DFT results

Task: estimate the DFT-r2SCAN result for LuWO4Cl (C2/m).
Answer: conduction-band density-of-states effective mass 1.4 m_0, N_c at 300 K 4.3e+19 cm⁻³, spacing of the two lowest CBs 0.42 eV, effective hole mass 1.7 m_0, hole density-of-states effective mass 9.1 m_0 and VB effective density of states at 300 K 6.9e+20 cm⁻³